Computed values

1. Mg₃Sb₂ (magnesium antimonide) in P3̄m1, (0001) face: r2SCAN ionization energy 4.08 eV; vs experiment: Mg3Sb2 (P-3m1): ionisation energy 3.8 eV (photoemission threshold)
2. itsiite (Ba₂CaSi₄B₂O₁₄), (101) face: r2SCAN ionization energy 4.77 eV